Simulation summary

bare (010) β-Ga2O3, surface Ga atom (bonded to 5 O; 1.7 Å below the adsorbate-free surface's top heavy atom) beside reacted HCl (split into Cl (on Ga) and H (on O)), surface concentration Γ = 0.73 nm⁻² / r²SCAN on r²SCAN+rVV10 geometries (remark: the surface is metastable, as it has a lower form; other products may be lower) / Q_Bader of Ga (ground state): 1.93 e / Ga Bader charge (core-hole state, incl. hole charge): 2.31 e
wurtzite GaN (space group P6_3mc, no. 186), Ca_{Ga}-F_{N}, net charge +1 e / r²SCAN / average Bader charge of 3 Ga atoms 2.6 Å from the defect center: 1.61 e / Bader charge on a single N atom at 2.8 Å from the defect centre: -1.67 e / average Bader charge of 2 N atoms 2.9 Å from the defect center: -1.67 e / Bader charge on a single N atom at 3.0 Å from the defect centre: -1.62 e / average Bader charge of 2 N atoms 3.2 Å from the defect center: -1.61 e / average Bader charge of 2 N atoms 3.3 Å from the defect center: -1.60 e